Within PET-OMAD-S (machine-learned potential), Ca2Rh6B in Fm-3m (remark: without LO-TO splitting) is found to have an ω_max(Γ) of 559 cm-1.

Within LDA, SnTiHf in P-62m is found to have a mean density of states in a window of roughly ±0.4 eV centred on EF of 0.743 states/eV per atom.

Within r2SCAN+D3(BJ), HfTe2 in P63mc is found to have an a-axis lattice constant of 3.968 Å and a cell length c of 13.77 Å.

Br replacing Se in Ag2BaSiSe2Te2 in Fmm2 (substituted fraction x = 1/8) was studied in MACE-MPA-0 (machine-learned potential), where its substitution energy E_sub equals 0.0 eV.

Within WC, the (10-10) surface of Sc3Pd2Al3Si in P-62m (6.1 Å film) (remark: doubtful) is found to have a mean density of states in a window of roughly ±0.2 eV centred on EF of 0.790 states/eV per atom.

Ag3TeS3 in P21/m was studied in mBEEF, where its mean density of states in a window of roughly ±0.4 eV centred on EF equals 0.210 states/eV per atom.

the (110) Sn5Te6 surface in C2/m (18.6-Å-thick slab) was studied in HSEsol, where its mean density of states in a window of roughly ±0.2 eV centred on EF equals 0.449 states/eV per atom.

Within r2SCAN, a neutral Sr-on-Ba antisite (next to 3 Ba, 12 Mg and 1 Sr) in Ba3SrMg8 in P3m1 (36-atom cell, from the pure elements) is found to have a ΔEf of 0.0 eV.

the (110) Zn4Zr5Sc surface in P4/mmm (9.2-Å-thick slab) was studied in HSE06 (remark: doubtful: it includes the strain energy of another functional's geometry), where its surface energy σ equals 1.7 J/m^2.

Ag2SrS2 in P-3m1 was studied in PBEsol, where its formation energy per atom equals -0.9 eV atom⁻¹.

Within r2SCAN, the (110) surface of PdAuIn2 in Fm-3m (7.0 Å film) is found to have a mean density of states in a window of roughly ±0.2 eV centred on EF of 0.299 states/eV per atom.

the (001) VMg4O5 surface in I4/m (6.4-Å-thick slab) was studied in r2SCAN (remark: not the ground state), where its computed band gap equals 0.4 eV.

Within HSE06, Si replacing Al (13-fold site) in Al5Ni2RuTi2 in P4/mmm (substituted fraction x = 1/20) is found to have a mean density of states in a window of roughly ±0.4 eV centred on EF of 0.390 states/eV per atom.

Within rigid-ion Morse (force field), Al2SrGe2O8 in P-3 is found to have an elastic constant C44 of 30.64 GPa, a ν_VRH of 0.299, a polycrystalline P-wave velocity of 5.919 km s⁻¹, a transverse elastic wave velocity in the polycrystal of 3.171 km s⁻¹ and a Debye characteristic temperature from elastic data of 433.5 K.

Within HSE06, Ge replacing N in Al3NP2 in Imm2 (substituted fraction x = 1/9) (remark: doubtful: it includes the strain energy of another functional's geometry) is found to have a substitution energy E_sub of 4.2 eV.

Within HISS, a (10-11) thin film of BiFr2F6 (slab thickness of about 8 Å, indexed in the ordered cell, F atoms nearest the surface replaced with Br) is found to have a mean density of states in a window of roughly ±0.2 eV centred on EF of 0.124 states/eV per atom.